DFT results

Compound, Symmetry, System, Theory, Remark, Result
NaAlSbH, R3m, -, PBEsol, -, electron effective mass m* 0.32 mₑ
Li2MgGeTe4, I-4, "+2% biaxial strain in the (001) plane, other dimensions held", CHGNet 0.3.0 (machine-learned potential), -, energy relative to the unstrained structure 3.437 meV atom⁻¹; mean in-plane stress σ∥ (positive = tensile) 0.857 GPa
KAgF6, R-3m, at 1.5 GPa, DSH, -, calculated energy band gap 6.17 eV
ordered Rb0.5K1.5NaAs, P3m1, uniaxial strain ε = -1% along [11-20], vdW-DF-cx, -, volume 32.7 Å^3/atom
Ti6GaSi, P-6m2, -, HSE06, -, ΔHf -0.42 eV/atom
HfAu2Al, Fm-3m, -, SCAN, -, average DOS within approximately ±0.2 eV of the Fermi level 0.268 states/eV per atom; mean Fermi velocity ⟨vF⟩ 8.922 10⁵ m/s
Rb2MgThSe4, P2/m, -, PBEsol, -, hole effective mass (harmonic mean over directions) 0.715 mₑ; Voigt–Reuss–Hill shear modulus 19.10 GPa; Hill-averaged Young's modulus 48.85 GPa; Poisson's ratio from the Hill-averaged bulk and shear moduli 0.279; longitudinal sound velocity vl (polycrystalline) 3.471 km/s
layered hexagonal MgMoN2, -, "ε = +2% along [0001], all other strain components zero", PET-OMat-S (machine-learned potential), -, energy relative to the unstrained structure 5.441 meV atom⁻¹; σ_uniaxial (tensile > 0) 8.911 GPa
CdPbF6, R-3, -, SevenNet-0 (machine-learned potential), doubtful: it relaxed to a cell whose proportions differ from the given one's by over 8%, ΔHf -2.01 eV/atom
TiNi2Si2, I4/mmm, -, N12, without LO-TO splitting, highest-frequency Γ mode without LO–TO splitting 564 cm-1
SrLa2SnO6, R3, -, HSEsol+SOC, without LO-TO splitting, highest-frequency Γ mode without LO–TO splitting 620 cm-1
NiSiGe, F-43m, fixed NiAlGe cell, optB88-vdW, -, magnetic moment 0.00 μ_B/atom
Ga5N3Sb2, R3m, -, LDA, doubtful: it includes the strain energy of another functional's geometry, ΔHf -0.31 eV/atom
Ca2PtGaO6, R-3, at 16 GPa, PBEsol, -, frequency of the lowest Γ-point optical mode (negative values denote imaginary frequencies) 80.63 cm-1
NaCa2CsCl6, R3, on the lattice of NaSr2CsCl6, DD-RSH-CAM, -, calculated energy band gap 8.61 eV
zinc-blende Si0.5Ge0.5, -, biaxially strained by +2.4% in the (110) plane, HSE06, -, calculated smallest direct gap 1.913 eV; energy relative to the unstrained structure 15.22 meV atom⁻¹; mean in-plane stress σ∥ (positive = tensile) 4.493 GPa
TaVAl2, P4/mmm, -, PBEsol, -, volume 15.2 Å^3/atom
HfZr2N3, P-6m2, fixed HfNb2N3 cell, r²SCAN, -, ρ(300 K) 15.8 micro-ohm cm
NaBaTi2O6, P4/mmm, -, HSE06, without LO-TO splitting, highest-frequency Γ mode without LO–TO splitting 711 cm-1
Mg2Sc2Rh3, R-3m, -, PBEsol, -, frequency of the lowest Γ-point optical mode (negative values denote imaginary frequencies) 98.04 cm-1; basal-plane ρe-ph at 300 K 13.24 micro-ohm cm; c-axis resistivity due to electron-phonon scattering at 300 K 9.679 micro-ohm cm; λ 0.161; electronic mean free path ℓ at 300 K 14.94 nm
BaCoAsO6, P312, fixed BaRhAsO6 cell, PBEsol+DMFT, -, calculated energy band gap 0.34 eV
c-Zr3N4, I-43d, +1% biaxial strain in the (001) plane, PET-OMat-S (machine-learned potential), without LO-TO splitting, highest-frequency Γ mode without LO–TO splitting 632 cm-1
In2Ga4NP4As, P1, -0.5% biaxial strain in the (100) plane, PET-OMAD-S+D3(BJ) (machine-learned potential), -, frequency of the lowest Γ-point optical mode (negative values denote imaginary frequencies) 53.79 cm-1
Ti2Cu3, C2/m, fixed Ti2Pd3 cell, PBEsol, -, "average DOS within approximately ±0.2 eV of the Fermi level 1.227 states/eV per atom; Drude plasma energy ħω_p averaged over directions 2.873 eV; bulk resistivity × MFP, directional mean 12.68 10⁻¹⁶ Ω m²"